Simulation summary

1. MoO₂I₂* + Si(CH₃)₃* → MoO₂I* + SiI(CH₃)₃* on Mo(110): rev-vdW-DF2 length of the breaking Mo-I bond in the transition state 3.39 angstrom, I–Si distance in the transition state, forming bond 2.88 angstrom, abs(ν_imag) at the TS, rigid slab 101 cm⁻¹, Q_ads^TS (Bader, net) -2.08 e, change in forward activation energy on including zero-point energy 0.00 eV
2. Ta₃B₂ (tantalum boride) in P4/mbm: TASK (remark: not checked against measurements) ballistic conductance per unit area across the (001) plane 0.605 ×10¹⁵ S/m², ballistic conductance per unit area across the (100) plane 0.444 ×10¹⁵ S/m², ballistic conductance per unit area across the (110) plane 0.434 ×10¹⁵ S/m², ballistic conductance per unit area across the (101) plane 0.555 ×10¹⁵ S/m², ballistic conductance per unit area across the (111) plane 0.526 ×10¹⁵ S/m², orientation-averaged ballistic conductance per unit area 0.485 ×10¹⁵ S/m²
3. polar orthorhombic (Pca21) Hf0.5Zr0.5O2 with Al on 12.5% of the cation sites and F on 6.25% of the anion sites, stress-free, one quasi-random Hf14Zr14Al4O60F4 cell, single domain, axis 1 the long one and 3 along the polarization as counted from fluorite: r2SCAN meta-GGA (remark: not checked against measurements; a more distorted form of the stress-free polar phase is lower) C11 252 GPa, C22 368 GPa, C33 365 GPa, C23 124 GPa, C13 60 GPa, C12 105 GPa
4. C in Fd-3m, B on C's site at the Lomer edge dislocation, Burgers vector 1/2⟨110⟩, line along ⟨110⟩, glide plane (001), core structure: 5/7 ring, one defect per 10.1 Å of line: HSE06 on r²SCAN geometries (remark: not checked against measurements; the crystal between the cell's cores is strongly sheared) lowest-formation-energy charge state in the dislocation core, E_F at midgap -1 e, ground-state charge of the defect in bulk material away from the dislocation, E_F at the middle of the band gap -1 e